We ran r²SCAN on HSE06 geometries on a Si atom occupying an Al lattice site next to a Zr atom occupying an Al lattice site in AlN (charge +1, spin 1/2, about C1 symmetry, nucleus: N with 3 Al at 1.86 to 1.88 Å and 1 Zr at 2.20 Å, 2.2 Å from the atom with the most spin) and found that its CQ(¹⁴N) is 0.45 MHz and its Voronoi spin population of the atom is 0.048 electrons.